SrCd2YTe4 [P2/m] by BEEF-vdW -> DOS within ~0.2 eV of EF 0.504 states/eV per atom
PuNTe [P4/nmm], (001) plane strained biaxially by +1% by LDA -> DOS within ~0.2 eV of EF 1.898 states/eV per atom, spin polarisation in the vicinity of the Fermi level 77.46 %, largest atomic spin magnetic moment 3.346 μ_B
CaLaAl4 [F-43m] by PBEsol -> DOS within ~0.2 eV of EF 0.644 states/eV per atom
titanium tantalum niobium carbide Ti2Ta2Nb2C3 [C2/m] by r²SCAN-L -> DOS within ~0.2 eV of EF 0.529 states/eV per atom
ordered TiGe0.4Si0.6 [P2/m], under an applied pressure of 1.5 GPa by r2SCAN (remark: doubtful) -> DOS within ~0.2 eV of EF 0.484 states/eV per atom
Ga5N2Sb3 [Cm] by WC -> DOS within ~0.2 eV of EF 0.100 states/eV per atom
manganese iron zirconium germanide MnFeZrGe2 [I-4m2], (110) plane strained biaxially by +3% by MVS -> DOS within ~0.2 eV of EF 0.425 states/eV per atom, spin polarisation in the vicinity of the Fermi level -28.74 %, largest atomic spin magnetic moment 3.211 μ_B
LaNiAs2 [P4/nmm], +2% biaxial strain in the (001) plane, other dimensions held by optB88-vdW -> DOS within ~0.2 eV of EF 0.707 states/eV per atom